r²SCAN+rVV10 predicts that a surface Ta atom (bonded to 5 N, and to Mo of the adsorbate; 0.5 Å below the adsorbate-free surface's top heavy atom) beside the adsorbed product of the step MoO2Cl2 → MoO2Cl* + Cl* on bare cubic TaN(100), distorted (coverage 0.65 per nm²) (remark: the thin slab distorts; the surface is metastable, as it has a lower form; the program warned about the relaxation's electronic state; the product may have lower forms) has a minimum Ta–N bond length of 2.22 angstrom, a largest bond length d(Ta–N) of 2.34 angstrom and a substrate–adsorbate bond distance d(Ta–Mo) of 2.50 angstrom.